formula & case & method & remark & result \\
\hline
otherwise clean Si(001)-2×1 & reaction SnH2* → Sn* + H2(g) (elimination from an adsorbed fragment; the group's H leaves with one of its own H atoms) bridging neighbouring atoms of two dimers in one row (Si and Si), 2.36 nm² cell & rev-vdW-DF2//r2SCAN+rVV10 & not checked against measurements; a state with two lone dangling bonds may have a lower, spin-polarized form & reaction energy (to the separated products) -0.05 eV; reaction energy (to the adsorbed products, before desorption) -0.13 eV; desorption energy of the gaseous product 0.08 eV \\
(CH$_3$)$_3$CN* → CH$_3$C(CH$_2$)(CH$_3$)N* + H* on the Si-terminated TaSi$_2$(10$\bar{1}$2) surface & - & r2SCAN+rVV10//rev-vdW-DF2 & not checked against measurements & reaction energy (each species adsorbed separately) -0.49 eV \\
Si$_{0.5}$Ge$_{0.5}$(001)-(2×1) at the Si in-plane lattice parameter (ε = −2.0%), otherwise clean & reaction SiH2Cl* → SiHCl* + H* (decomposition of an adsorbed fragment; the group's H moves to a surface Si atom that is two bonds from its site, and its Si atom bonds to a surface Ge atom that is two bonds from its site) at the two atoms of one dimer (Si-SiH2Cl and Si-Cl), cell cross-section 2.36 nm² parallel to the surface & HSE06-D3(BJ)//r2SCAN+rVV10 & not checked against measurements; a state with two lone dangling bonds may have a lower, spin-polarized form; one random arrangement of the alloy & reaction energy -0.23 eV \\
formation of cyclo[CCCH$_2$CH$_2$CCHCH$_2$CH$_2$]* and H* from cyclo[CCH$_2$CH$_2$CCHCH$_2$CH$_2$CH]* on the Ir(211) facet & - & r2SCAN+rVV10//rev-vdW-DF2 & not checked against measurements & reaction energy (each species adsorbed separately) -1.05 eV \\
RhH(PF$_3$)$_4$* dissociation into RhH(PF$_3$)$_3$* and PF$_3$* on Rh(111) & - & rev-vdW-DF2 & this method puts whole depositions too far uphill; an adsorbed state has a lower form, perhaps behind a barrier & reaction energy (each species adsorbed separately) -2.45 eV \\
CHOH* → HCO* + H* on the Al-terminated RuAl(100) surface & - & r2SCAN+rVV10//rev-vdW-DF2 & not checked against measurements & reaction energy (each species adsorbed separately) -0.49 eV \\
surface reaction CH3CNC(CH3)NC(CH2)CH2* → CH2C(CH2)NC(CH3)NCCH2* + H* on the Ni-terminated δ-Ni2Si(100) surface (axes b < a < c) & - & optB88-vdW//rev-vdW-DF2 & not checked against measurements & reaction energy (each species adsorbed separately) 0.15 eV \\
formation of cyclo[C(CHCH$_2$)CHCHCHCHCH]* and H* from cyclo[C(CH$_2$CH$_2$)CHCHCHCHCH]* on the Ru(10$\bar{1}$5) facet & - & r2SCAN+rVV10//rev-vdW-DF2 & not checked against measurements & reaction energy (each species adsorbed separately) -0.83 eV \\
Pt(111) clean surface & reaction RuO4 → RuO3* + O* (dissociative adsorption), cell cross-section 1.07 nm² parallel to the surface & rev-vdW-DF2//r2SCAN+rVV10 & not checked against measurements; its electronic state is in doubt & reaction energy (from the separated reactants to the product) -1.63 eV; reaction energy (from the separated reactants to the product, at the best site found) -1.92 eV \\
SiH$_2$Cl$_2$* dissociation to SiH$_2$Cl* + Cl* on the NiSi(111) surface exposing both Ni and Si & - & rev-vdW-DF2 & not checked against measurements & reaction energy (each species adsorbed separately) -1.33 eV \\
surface reaction CH$_3$C(C)CH$_2$_ads → CH$_3$C(C)CH_ads + H_ads on single-crystal W(110) & - & r2SCAN+rVV10//rev-vdW-DF2 & not checked against measurements & reaction energy (each species adsorbed separately) -0.77 eV \\
Si$_{36}$O$_{75}$H$_6$ model of amorphous SiO$_2$ with a 1:6 OH-to-Si ratio & reaction Si-OH + NH3 → Si-NH2 + H2O of one molecule with one Si-OH bond, minimum encountered when sampling such bonds & r2SCAN+rVV10 & this method missed its lab check on reaction energies; the glass is a bond-switching model & reaction energy (from the free gas and the empty glass, with the by-product removed to the gas, negative if favourable) 0.41 eV \\